Simulation summary

- cubic BaO3Sn in Pm-3m, Au_{Ba}, 25% Au: r2SCAN meta-GGA volume change per atom -0.647 %
- rhombohedral AgCl2Li in R3m, Mg_{Ag}, 25% Mg: DFT (PBEsol) (remark: doubtful) volume change per atom -5.167 %
- orthorhombic tridymite (SiO2) in C2221, As substituting for O (site 2 of 3), 12.5% As: DFT (PBEsol) (remark: doubtful) volume change per atom 8.652 %